Crystal & Symmetry & Case & Functional & Electron work function [eV] \\
\hline
Ga$_{5}$VTi$_{4}$ & P4/mmm & (110)-oriented surface, 7.7 Å film & SG4 & 4.0 \\